- non-crystalline HfSiO4, one H2O molecule: transition-state theory on rev-vdW-DF2 on r2SCAN+rVV10 geometries (remark: not checked against measurements; a learned potential made the glass; for the intact gas, which may also react with the glass; uncertain by an order of magnitude or more; a real film may be far more permeable; in some cells a lower path may be missing, or the barrier is only a lower bound for its path, or the gas only turns or shifts at the saddle, or one of the path's saddles is unconfirmed, so the barrier may be too low) decadic logarithm of the gas permeability coefficient in mol/(m s Pa), low-concentration limit, 200 °C, median of 5 model cells -22.9, decadic logarithm of the gas permeability coefficient in mol/(m s Pa), low-concentration limit, 400 °C, median of 5 model cells -20.8, decadic logarithm of the gas permeability coefficient in mol/(m s Pa), low-concentration limit, 900 °C, median of 5 model cells -18.6
- gas-phase reaction WCl3(NH2)3 → WCl3(NH2)2 + NH2: a collision-limit estimate on ωB97M-V//PBE0-D3(BJ) (remark: not checked against measurements) log10 of the upper-bound first-order rate constant (s⁻¹) in the high-pressure limit at 200 °C -2.5, log10 of the upper-bound first-order rate constant (s⁻¹) in the high-pressure limit at 300 °C 1.3, log10 of the upper-bound first-order rate constant (s⁻¹) in the high-pressure limit at 400 °C 3.9
- process F3NO(g) + e⁻ → NF3(g) + O⁺(g) + 2e⁻: CCSD(T)//ωB97X-D3(BJ) (remark: not checked against measurements) thermochemical threshold at 0 K 16.30 eV
- V_O defect in amorphous In-Ga-Zn oxide, In/Ga/Zn = 2/3/1, S5 (174-atom structural model): HSE06 + transition-state theory with r2SCAN prefactors (remark: a learned potential made the glass; not checked against measurements) E_a of defect diffusion in charge state +2, 100–400 °C 1.39 eV, common logarithm of the pre-exponential diffusion constant D₀ in cm² s⁻¹, charge state +2, 100 to 400 °C -2.1
- cubic ScAl (Pm-3m, No. 221), scandium-site vacancy: RPBE (remark: the same calculation in r2SCAN missed its lab check on diffusion in compounds) defect formation energy (effective), E_f^eff, for the on-stoichiometry crystal at 300 °C 0.63 eV
- clean tungsten (110) surface, reaction [C4H9N]H* + HfCl4 → [C4H9N]HfCl3* + HCl at a full inhibitor layer of butylamine (bound by BuNH2 → C4H10N* + ½ H2; 6.1 per nm²), less one molecule per cell,, 1.48 nm² of surface per supercell: rev-vdW-DF2//r2SCAN+rVV10 (remark: not checked against measurements; from a constrained structure, not a true saddle; the top may be a constrained point on the way into the layer) ΔE_TS (vs. separated reactants) 1.83 eV
- clean NiAl(110), Cl atom (in Cl4W; bonded to W, and to Al of the surface; one of 4 alike) of reacted WCl6 (split into Cl4W (on Al and Ni) and 2 × Cl (on Al and Ni)), θ = 1.08 nm⁻²: r2SCAN on r2SCAN+rVV10 geometries (remark: other products may be lower) ground-state q_Bader(Cl) -0.65 e, Bader charge on Cl in the core-hole state, including the charge of the hole -0.08 e, increase in the adsorbate's Bader electron population with the core hole (an overestimate of the charge transfer) 0.76, max–min spread in initial-state Cl 2p3/2 chemical shifts among like atoms 0.08 eV
- gaseous InH2Et, name: ethyldihydridoindium: binary-encounter-Bethe (BEB) theory on Hartree-Fock orbitals with an ωB97M-V threshold (remark: not checked against measurements) 10 eV total electron ionisation (EI) cross-section 0.124 Å², 12 eV total electron ionisation (EI) cross-section 0.655 Å², 15 eV total electron ionisation (EI) cross-section 1.79 Å², 20 eV total electron ionisation (EI) cross-section 4.21 Å², 30 eV total electron ionisation (EI) cross-section 7.41 Å², 50 eV total electron ionisation (EI) cross-section 10.1 Å²